First-principles data

* WTa2Dy2EuN6 (#63): r²SCAN bulk modulus 257 GPa
* BeHfSi (#194), spin-orbit: if heavy: Ziman's formula (on r²SCAN's electron-phonon coupling, with PBEsol's spin-orbit correction) rise of the phonon-limited resistivity with temperature at 300 K in r2SCAN, with any correction for spin-orbit coupling 0.425 % per K